DFT results

Al at the Σ9 symmetric tilt grain boundary with [1-10] tilt axis and (221) habit plane in fcc Rh, one segregated atom for every 0.87 nm² of boundary
functional: RPBE
remark: the same calculation in r2SCAN missed its lab check
segregation energy at the most stable site, relative to a substitutional site in bulk Rh (negative = favorable segregation): -0.08 eV